## Nb6RuPd (Pm-3), (111) surface
r2SCAN results
surface energy: 2.65 J/m²

## Zn₂Si₂AsP₃ (C2)
HSE06 with spin-orbit coupling where it matters, averaged at 300 K, over all directions results
mean hole mass in HSE06: 0.42 mₑ

## ScAl2 (Cmmm)
r2SCAN results
shear modulus: 68 GPa
Young's modulus: 161 GPa

## Y₄SnN₃ (P6₃/mmc)
r2SCAN results
volume: 17.6 Å³ per atom

## W₂Mo (Fmmm), (115) surface plane
r2SCAN results
surface energy: 3.56 J/m²

## In₂SnSe (I4̄2d)
r²SCAN+rVV10 results
elongation of the equilibrium shape: 1.07
flatness of the equilibrium shape: 1
mean surface energy of the equilibrium shape: 0.536 J/m²
formation energy of a 5 nm particle: -0.144 eV per atom
sphericity of the equilibrium shape: 0.95

## Hf₂TcIn (Fm3̄m)
r²SCAN+rVV10 results
shear modulus: 48 GPa
Young's modulus: 131 GPa

## ZrTiCo4 (F-43m)
r2SCAN results
energy of formation: -0.22 eV per atom